## (01-12) surface of α-AlF3 at its hexacoordinate site, reaction Al* + 3 F* + 2 Hhfac(g) → Al vacancy + AlF(hfac)2(g) + 2 HF(g) at a top Al atom (originally bonded to 6 F), simulation cell with a 1.92 nm² cross-section parallel to the surface
rev-vdW-DF2//r²SCAN+rVV10 results
remark: r2SCAN+rVV10 missed its lab check on which materials etch
total reaction energy per atom removed: 3.98 eV